crystal; space group; method; density of states within about 0.4 eV of the Fermi level [states/eV per atom]
C3GeSi3; R3m, #160; PBEsol; 0.198
AlGaHf2Hg2Ti2; Pmm2, #25; MS-B86bl; 0.812
CoNi4Ru2Si4; P3m1, #156; r2SCAN; 0.712
LuScSe2; P-3m1, #164; r2SCAN; 0.422